Calculated properties

cesium dichloroiodide (CsICl$_{2}$) [R$\bar{3}$m], (10$\bar{1}$0) surface plane, film 3.6 angstroms in thickness by HSE06@PBE -> calculated smallest direct gap 4.038 eV
K2Na3Cl5 [I4/mmm], (100) surface, 8.4 Å film by r²SCAN -> calculated smallest direct gap 5.073 eV